First-principles data

| compound | system | theory | ⁶⁹Ga quadrupolar coupling constant C_Q [MHz] | asymmetry parameter η | spin density integrated over the atom's Voronoi cell [electrons] | N_s↑ − N_s↓ in the atom's PAW sphere [electrons] | p contribution to the site's PAW-sphere spin magnetisation [electrons] | d-projected spin magnetization within the atom's PAW sphere [electrons] |
|---|---|---|---|---|---|---|---|---|
| wurtzite GaN | fluorine-vacancy pair (F_{N}–Vac_{Ga}), charge 0, spin 1/2, about C1 symmetry, nucleus: Ga with 4 N at 1.92 to 1.95 Å, 1.92 Å from the atom with the most spin | HSE06 | -10.5 | 0.76 | -0.004 | -0.006 | -0.011 | 0.010 |